Computed values

Formula, Case, Theory, Remark, Result
amorphous In-Zn oxide (In:Zn = 1:1), "Zn atom (bonded to 3 O; to 4 O without the defect; 1.65 Å from the defect) at an O vacancy (charge 0; the missing O was bonded to 1 In and 2 Zn; nearest metals Zn at 1.7 Å, In at 1.8 Å, Zn at 2.3 Å, Zn at 3.4 Å and Zn at 3.5 Å)", LAK on r2SCAN geometries, such values missed their lab check; a learned potential made the glass; the structure isn't a minimum in HSE06, ⁶⁷Zn NMR quadrupolar coupling parameter C_Q 21.2 MHz
HCHO/m-ZrO2(-111) (clean surface), 0.75 intact molecules per nm², r2SCAN+rVV10, a bond of the surface opens, sum of the net atomic Bader charges over the adsorbate -0.10 e; vacuum level shift upon adsorption -0.03 eV
H/Ge(111) at a coverage of one H on every top-layer Ge atom, "etch step (*Ge)3GeH + F2(g) → (*Ge)2GeHF + *GeF (F2 breaking the Ge-Ge back bond), 1.25 nm² surface cell", r2SCAN+rVV10, -, minimum of the two new Ge-F bond lengths in the product 1.78 angstrom; equilibrium length of the longer new Ge-F bond in the product 1.82 angstrom
amorphous 4:1:1 indium-gallium-zinc oxide, nearest metal to an H on metal at an O vacancy holding one H (charge -1; with two electrons trapped on metals), HSE06 ΔSCF on r2SCAN geometries, "not checked against measurements; a learned potential made the glass; without the cell's charged background, about 0.2 eV higher per unit of positive charge; most sites may ionize in a larger cell; some sites aren't minima in HSE06; most sites are probably less stable than at charge +1", "mean shift in Ga 2p core-electron binding energy (ΔCEBE) across 4 sites where the atom is gallium, measured from that element's average in the defect-free film -0.13 eV; Ga 2p BE shift vs. the defect-free film's Ga mean (lowest of 4 Ga sites) -0.27 eV; shift in Ga 2p core-electron binding energy (ΔCEBE) from the Ga average of the film without defects, maximum of 4 gallium sites -0.06 eV"
the product complex of the gas-phase protolysis RhF6 + HN(CH3)2 → Rh(N(CH3)2)F5 + HF, quartet, PW6B95-D3(BJ)//ωB97X-D3(BJ), not checked against measurements, enthalpy relative to the separated reactants at 298 K -297.7 kJ mol⁻¹
"initially bare Ta(110), after adsorbing 13.0 O per nm²", "reaction 1/2 O2(g) → O(surface), 0.92 nm² cell", r2SCAN+rVV10, this method missed its lab check, "avg. reaction energy, zero to current coverage -4.98 eV; average reaction energy from 9.8 per nm² to this coverage -4.40 eV"
monoclinic HfO2, "B_{Hf}, defect charge +3, off-center B resembling an interstitial next to a vacancy, scattering by free carriers excluded, 1e20 defects per cm³", PBEsol (partly with r2SCAN force constants) + T-matrix and Boltzmann transport, the same calculation in r2SCAN missed its lab check on dopants that give free carriers; the defect's scattering is probably a little low; the host's anharmonic force constants fit less well than usual, mean phonon-defect scattering rate τ⁻¹ at a frequency of 1.5 THz 14 ns⁻¹; mean phonon-defect scattering rate τ⁻¹ at a frequency of 2 THz 44 ns⁻¹; mean phonon-defect scattering rate τ⁻¹ at a frequency of 3 THz 120 ns⁻¹; mean phonon-defect scattering rate τ⁻¹ at a frequency of 4 THz 120 ns⁻¹; mean phonon-defect scattering rate τ⁻¹ at a frequency of 6 THz 140 ns⁻¹; mean phonon-defect scattering rate τ⁻¹ at a frequency of 8 THz 180 ns⁻¹
α-cristobalite SiO2(101) with 4.9 single Si-OH groups per nm², "reaction O-WF5* + H2 → O-WHF4* + HF (co-reactant's ligand exchange; following O-H* + WF6 → O-WF5* + HF; the grafted W is bonded to one O of the surface), 1.63 nm² surface cell", rev-vdW-DF2//r2SCAN+rVV10, not checked against measurements, "ΔE_ads before reaction (negative if bound) -0.07 eV; reaction energy with both reactants and products at infinite separation 1.58 eV; energy of reaction from isolated reactants to adsorbed products, before any product desorbs 1.08 eV; product desorption energy 0.51 eV"
Hf-N bond breaking at the oxidized surface of hafnium nitride (modeled by the cluster HfF3-NH2) by an aqueous F⁻ etchant, "plus 3 explicit H2O, etchant conc. 1 M, route beginning with attachment of the incoming group to the metal", ωB97M-V/SMD//B3LYP-D4, "this method missed its lab check; the metal has fewer neighbors than in many solids, so may react far more easily than its film; the metal may hold too few waters; ωB97M-V's barriers on metals are below measured ones", "overall free-energy barrier ΔG‡ (25 °C, largest climb from the reactants or any earlier minimum) 48.9 kJ mol⁻¹; log10(k_Eyring/s⁻¹) per bond at 25 °C with 1 mol/L etchant 4.2"
c-In2O3, "Mn_{In}, on In bonded to 6 O at 2.19 Å on average, magnetization 3 μB per cell at charge +1 and 4 μB per cell at charge 0, not the lowest-energy form at charge +1", HSE06, such values missed their lab check, "E(q = +1, Req of q = 0) − E(q = +1, Req of q = +1) 1.16 eV; Huang-Rhys parameter for charge state +1, from the relaxed geometry of charge state 0 26; effective vibrational energy ħΩ of the charge +1 state along the +1/0 configuration coordinate 42 meV; E(q = 0, Req of q = +1) − E(q = 0, Req of q = 0) 1.42 eV; Huang-Rhys parameter for charge state 0, from the relaxed geometry of charge state +1 36; effective vibrational energy ħΩ of the charge 0 state along the +1/0 configuration coordinate 37 meV"
polar orthorhombic ZrO2 (space group Pca2_1) with 3.12% of the cations replaced by Al and 3.12% by V, "fully relaxed Zr30AlVO64 supercell, one special quasi-random structure", r2SCAN+rVV10, -, "crystal volume per cation-sublattice site 33.79 Å³; d_polar, anion average, referenced to fluorite sites 0.245 angstrom"
"TiN(100), initially bare, with N swapped for 3 F at 5.6 nm⁻²", "recoil ejection of TiF from the surface, outward normal recoil of the whole TiF group, 1 Ti-N and 3 Ti-F bonds to the surface, Ti 0.74 Å below the highest atom, 0.71 nm² cell at 0 K", r2SCAN+rVV10 on r2SCAN geometries, not checked against measurements, "E_removal (neutral TiF to infinite separation, unrelaxed) 8.73 eV"